## Si$_2$N$_2$O layer on the (001) surface of silicon, Si atom (bonded to 3 N at 1.64 to 1.85 Å and 1 O at 1.66 Å; 0.0 Å from the defect's centre; 3.6 Å into the amorphous Si2N2O from the interface) at a Si dangling bond (backed by two N and one O) (charge +1; 3.6 Å into the amorphous Si2N2O from the interface) in a stack
HSE06 ΔSCF results
remark: atoms' shifts narrowly missed their lab check; one small model of the interface; the frozen core made Si's shifts 12% too large in test molecules
ΔBE (Si 2p, same atom, with defect minus without): 1.57 eV